Calculated properties

Calculations on one Ne atom in a-Si:H supercell of composition H₁₂Si₁₀₈ (hydrogen atomic fraction 10%) with r²SCAN on r²SCAN+rVV10 geometries (remark: not checked against measurements; a learned potential made the glass; in some cells the top is approximate, as no saddle converged) yield a permeation energy barrier ΔE_perm (top of the easiest pathway through the glass, with the free gas as zero), median value for 5 cells of 2.21 eV and an activation energy for diffusion, from the most stable site to the top of the easiest path through the glass (median of 5 cells) of 1.95 eV.